DFT results

- monoclinic GaInS3 in Cc: WC (remark: doubtful: it includes the strain energy of another functional's geometry) formation energy referenced to the Cc phases of Ga2S3 and In2S3 15.31 meV per atom